First-principles data

the reaction Ru(PF3)* → Ru* + PF3* on Ru(0001) precovered with 5.9 CO per nm², 1.02 nm² cell
functional: RPBE//rev-vdW-DF2
remark: this method puts whole depositions too far uphill; a bond is so stretched that an adsorbate may be little more than its pieces; a ligand is bound by another atom than usual
reaction energy with each species adsorbed separately: -0.49 eV

Si(100)-(2×1):H,NH2 with one of each on every dimer and all NH2 along the same edge of the row, Al atom (bonded to 3 C, and to N of the surface) of intact adsorbed AlMe3, 0.85 nm⁻² coverage
functional: r2SCAN ΔSCF on r2SCAN+rVV10 geometries
remark: its lab check passed, but had no case like this; its calibration, in a metal, may not carry over
Al 2p3/2 core-level binding energy (CLBE, from the surface's pre-adsorption vacuum level, aligned to one measured peak): 76.23 eV

4H-silicon carbide, Si–Cl defect pair (Si_C–Cl_C), 4H polytype, charge +2, spin 1/2, on the hexagonal site of C and the quasi-cubic site of C, about Cs symmetry, nucleus: Cl with 4 Si at 2.23 to 2.54 Å, part of the defect, 2.54 Å from the atom with the most spin
functional: DD-PBE0 on HSE06 geometries
eQV_zz/h for ³⁵Cl: 9.62 MHz
site spin magnetisation (Voronoi-cell integration): 0.020 electrons

amorphous InGaZnO4 quenched at 3 K/ps, O atom (bonded to 2 In and 1 Ga at 1.86 to 2.31 Å), defect-free, melt-quenched sample 6
functional: r2SCAN with semicore states
remark: such values missed their lab check; a learned potential made the glass
¹⁷O NMR quadrupolar coupling parameter C_Q: -2.92 MHz

HfO2 [Pca21], Si on Hf's site next to a vacancy of O, charge -1, spin 1/2, on the O site with 3 Hf at a mean 2.10 Å, about C1 symmetry, nucleus: O with 1 Si at 1.75 Å and 2 Hf at 2.08 to 2.24 Å, 1.75 Å from the atom with the most spin
functional: HSE06
remark: the electron may be partly the host's own
smallest-magnitude principal value of the ¹⁷O hyperfine tensor: -10.3 MHz
intermediate-magnitude principal value of the ¹⁷O hyperfine tensor: -11.5 MHz
largest-magnitude principal value of the ¹⁷O hyperfine tensor: -27.6 MHz
core-polarization contribution to the ¹⁷O isotropic hyperfine coupling constant: 3.46 MHz

sapphire (alumina), Os dopant on an Al site, charge +3, spin 1, about C1 symmetry, nucleus: Al with 6 O at 1.79 to 2.10 Å, 2.92 Å from the atom with the most spin
functional: HSE06
remark: the isotropic part lacks core polarization
isotropic component of the aluminum-27 hyperfine interaction: 7.99 MHz
axial part b of the aluminum-27 hyperfine interaction (A∥ = A_iso + 2b): 1.19 MHz

near-interface V_Si in the pseudomorphic Si/Si0.75Ge0.25(001) heterostructure, 2.0 Å into the Si from interface 1, Si coordination 4
functional: HSE06
remark: one site in one model; a nearby site is lower; a lower state of another sort isn't counted; this method missed its lab check
ε(-1/-2) − E_VBM, Si: 0.93 eV
trap depth below the Si conduction band, -1/-2 transition: 0.05 eV

the aqueous cleavage of the Ge-Si bond of GeH3-SiH3 (a cluster model of SiGe) by water (helped by NH3), 3 further explicit waters, etchant at 1 mol/L, direct path with no adduct
functional: ωB97M-V/SMD//B3LYP-D4
remark: this method missed its lab check; rough, as its top isn't a saddle; ωB97M-V's barriers for Ge and SiGe are far above those from measured etch rates
ΔG‡ component at 25 °C from the electronic energy in vacuum: 148.3 kJ/mol
continuum solvation contribution to ΔG‡ at 25 °C: -52.6 kJ/mol
vibrational zero-point term in the activation Gibbs energy at T = 25 °C: 5.4 kJ/mol
ΔH‡_thermal (25 °C, excl. ZPE): 0.3 kJ/mol
-TΔS term in the Gibbs free energy barrier at 25 °C: 48.8 kJ/mol

oxygen interstitial (O_i) in amorphous In-Ga oxide with In:Ga = 1:5, where at net charge 0 the defect is a peroxide dumbbell, its two O ends bound to Ga at 2.00/2.09 Å and 1.87/1.99 Å respectively
functional: DD-PBE0
remark: a learned potential made the glass; not checked against measurements, and a related check on crystals missed; a single hole may be bound too weakly; one site in one model; includes a lasting rearrangement of the glass
effective correlation energy U: -1.25 eV

ordered Hf0.5Zr0.5O2 [Pc, monoclinic], Au dopant on a Hf site, μ_tot(q = 0) = 1 μB, μ_tot(q = -1) = 0 μB
functional: r2SCAN + one-dimensional multiphonon theory with HSE06 coupling
remark: the host also self-traps holes; near or past the s-wave limit, so it only shows fast capture; depends on where the coupling is taken; such values missed their lab check badly, and real capture can be far faster
direct NMP hole capture cross section, 300 K, charge state -1: 2.9e-13 cm²

ordered AlSb0.75As0.25 [P-43m, cubic], Pt dopant on an Al site, chemically ordered alloy
functional: r2SCAN+rVV10 with HSE06 band edges
maximum stable charge state, q_max: 1 e
lowest stable charge state: -1 e

pristine (110) facet of Ta, ordered monolayer of the phosphonic acid C6H7O3P (R-PO(OH)2 → RPO3H* + ½ H2, R = phenyl), 2-molecule cell, 4.35 molecules/nm²
functional: rev-vdW-DF2
remark: this kind of calculation missed its lab check; such tilts were far too large; a ring has leant over, and binds through its carbons; a proton has passed between the heads, so the equation gives their average form
avg. tail tilt vs. surface normal: 71.5 °

O vacancy close to the Si(001)/HfSiO4 interface, 5.6 Å into the amorphous HfSiO4 film, measured from interface 1 (top (001) surface of Si in contact with HfSiO4), mixed-coordination site (1 Hf, 1 Si)
functional: r2SCAN
remark: one site in one model; one charge is only metastable; the same calculation in HSE06 missed its lab check
ε(+1/0) − E_VBM, Si: -0.46 eV

adsorbed (CH3)2NNH2 on Mo(110) with preadsorbed C6H6 at 1.7 per nm², A = 1.75 nm²
functional: RPBE//rev-vdW-DF2
remark: the same calculation in rev-vdW-DF2 missed its lab check on clean surfaces; the clean surface's cell may differ in width
weakening of adsorption relative to the clean surface (positive if weaker): 0.61 eV

antimony telluride, Sb primary knock-on atom (PKA), tetradymite, 6 Te neighbours, 140 atoms, 0 K, r2SCAN+rVV10 lattice, kick direction [-1 0.39 0.61 0.14], 19° off the nearest bond, impact parameter 1.0 Å at the Te atom 2.8 Å downstream
functional: r2SCAN molecular dynamics
remark: not checked against measurements
total formation energy of the relaxed defects left by a recoil of 20.6 eV: 1.00 eV
total formation energy of the relaxed defects left by a recoil of 27.1 eV: 3.90 eV
total formation energy of the relaxed defects left by a recoil of 29.7 eV: 3.33 eV

amorphous In-Ga oxide (In:Ga = 2:1), O atom (bonded to 2 In and 1 Ga; 3.67 Å from the defect) at an O vacancy (charge +2; the missing O was bonded to 4 In; nearest metals In at 2.2 Å, In at 2.3 Å, In at 2.3 Å, In at 2.5 Å and In at 3.6 Å)
functional: r2SCAN
remark: such values missed their lab check; a learned potential made the glass
¹⁷O NMR quadrupolar coupling parameter C_Q: 3.54 MHz
asymmetry parameter of the nuclear quadrupole interaction: 0.54

bare (10-10) surface of GaN, ordered monolayer of the alcohol C18H38O (R-OH → RO* + H*, R = octadecyl, H* on a surface anion), 1-molecule cell, 3.04 molecules/nm²
functional: rev-vdW-DF2
remark: this kind of calculation missed its lab check; such changes were mostly too negative
work function change upon coating (vacuum level shift, no band bending): -0.18 eV

a parallel bilayer of MoGe2N4 sliding from AbBcBbA BcCaCcB to AbBcBbA CaAbAaC stacking, sites lettered from the bottom, anions in capitals
functional: optB86b-vdW
remark: not checked against measurements
lattice constant set equal to that of the freestanding monolayer: 3.007 Å
change in the electrostatic potential rise from the vacuum below to the vacuum above: -225.1 mV
switchable out-of-plane polarization P_2D (half the absolute change in dipole per area): 0.997 pC/m
maximum interlayer shear stress: 549 MPa
second-order 2D elastic constant C11 of a single sheet: 446.3 N/m
second-order 2D elastic constant C12 of a single sheet: 141.1 N/m

gaseous Sc(iPr)Cl2, name: dichloro(isopropyl)scandium
functional: ωB97M-V without VV10//ωB97X-D3(BJ)
μ: 3.25 D

amorphous oxide with a metal composition of In:Ga:Zn = 2:1:2, Ga atom (bonded to 4 O; 3.69 Å from the defect) at an O vacancy with one H 3.2 Å away (charge -1; as H on metal; the missing O was bonded to 1 In, 1 Ga and 2 Zn; the metals nearest to the vacant site are Ga at 1.5 Å, In at 1.9 Å, Zn at 2.2 Å, In at 3.0 Å and In at 3.6 Å)
functional: HSE06 on r2SCAN geometries
remark: such values missed their lab check; a learned potential made the glass; metals trap two of the electrons, and in HSE06 such forms are almost never as stable as charge +1
gallium-71 quadrupolar coupling C_Q: 12.8 MHz

pristine m-ZrO2(001), ordered monolayer of the amine C4H11N (R-NH2 → RNH2*, R = butyl), 2-molecule cell, 2.48 molecules/nm²
functional: rev-vdW-DF2
remark: this kind of calculation missed its lab check; includes a rearrangement of the surface
d_SAM (top uncoated-surface atom to top adsorbate atom, excl. H): 3.6 Å

the reaction CH3CH2CH3* → CH3CH2CH2* + H* on Ir(100)
functional: harmonic transition-state theory on optB88-vdW//rev-vdW-DF2
remark: the same calculation in rev-vdW-DF2 missed its lab check on barriers
log₁₀ of the forward rate constant kf (s⁻¹) at 200 °C: 8.3
log₁₀ of the forward rate constant kf (s⁻¹) at 300 °C: 8.9
log₁₀ of the forward rate constant kf (s⁻¹) at 400 °C: 9.4
log10 of the backward rate constant in site⁻¹ s⁻¹ at 300 °C and unit coverages: 6.6
reactive sticking coefficient at 300 °C (log10): -1.9

HfC [Fm-3m], Ru migration by the interstitial mechanism
functional: r2SCAN
remark: not checked against measurements
barrier to long-range 3D migration: 0.89 eV
dissolution energy of Ru at the rate-limiting saddle point (reference: bulk ruthenium): 9.56 eV

MoF6* + SiI3* → MoF5* + SiFI3* on Mo5Si3(110) (Si termination)
functional: harmonic transition-state theory on rev-vdW-DF2
remark: this method missed its lab check on barriers; the path may rise further; a much lower path may exist; only an estimate, as no saddle converged; further bonds break past the saddle
log10 k_fwd (s⁻¹ per site, unit coverages) at 200 °C: 0.9
log10 k_fwd (s⁻¹ per site, unit coverages) at 300 °C: 3.0
log10 k_fwd (s⁻¹ per site, unit coverages) at 400 °C: 4.5
log10 of the backward rate constant in site⁻¹ s⁻¹ at 300 °C and unit coverages: 2.4

diamond-cubic germanium [Fd-3m, cubic], Bi–Al defect pair (Bi_Ge–Al_Ge), experimental lattice constants, q = 0, C_3v point group
functional: HSE06
mean Al–Ge distance over 3 neighbors of the defect Al atom in a 64-site cell with one k-point: 2.414 Å

α-quartz silica [P3221, trigonal], H–S defect pair (H_i–S_O), M_tot = 1 μ_B at q = +2, M_tot = 0 μ_B at q = +1, metastable state at q = +1
functional: r2SCAN
remark: the same atoms are lower as another defect; the pair isn't bound at some charges; one charge would lose its carrier to a band; such barriers missed their lab check, and real ones can be far lower
hole capture barrier Eb (classical, CCD, initial charge state q = +1): 0.55 eV

clean (100) surface of MgO, W atom (bonded to 4 N, and to O of the surface) of intact adsorbed W(NtBu)2(NMe2)2, 0.57 nm⁻² coverage
functional: r2SCAN+rVV10
shortest W-N bond distance: 1.77 Å
longest W-N bond distance: 2.13 Å
distance from adsorbate W to the bonded surface O atom: 2.12 Å
vertical offset Δz from the highest non-H atom of the pre-adsorption surface: 2.6 Å

reaction MoF6(g) + 14 SiHCl3(g) → MoSi2(s) + 21/2 SiCl4(g) + 3/2 SiF4(g) + 7 H2(g)
functional: CCSD(T) with measured sublimation enthalpies and rev-vdW-DF2's formation energy of the solid
enthalpy change of the reaction at 298 K: -10.72 eV

AlN(10-10), with one OH on each top Al and one H on each top N, band of the antisymmetric Al-N stretch of NH bonded to three Al (one mode per cell) at the reacting site before the step O-H* + HfCl4 → O-HfCl3* + HCl, 0.9 nm² cell
functional: rev-vdW-DF2
average bond length for the stretching mode: 1.898 Å

O⁻ loss from gaseous WOCl4(py) upon electron attachment to leave WCl4(py), py: pyridine
functional: r2SCAN-D4//ωB97X-D3(BJ)
remark: not checked against measurements
Eth (thermochemical, 0 K): 4.60 eV

amorphous oxide with a metal composition of In:Ga:Zn = 2:1:3, O atom (bonded to 2 In and 2 Zn; 3.04 Å from the defect) at an O vacancy (charge 0; the missing O was bonded to 2 In and 2 Zn; nearest metals Zn at 1.4 Å, In at 1.8 Å, Zn at 1.9 Å, In at 2.5 Å and In at 3.5 Å)
functional: r2SCAN
remark: such values missed their lab check; a learned potential made the glass
¹⁷O NMR quadrupolar coupling parameter C_Q: 3.21 MHz
asymmetry parameter of the nuclear quadrupole interaction: 0.84

amorphous In-Zn oxide (In:Zn = 2:1), O atom (bonded to 3 In and 1 Zn at 2.08 to 2.24 Å), defect-free, quenched sample 5
functional: LAK on r2SCAN geometries
remark: such values missed their lab check; a learned potential made the glass; the sign means little, as η is near 1
¹⁷O NMR quadrupolar coupling parameter C_Q: -1.95 MHz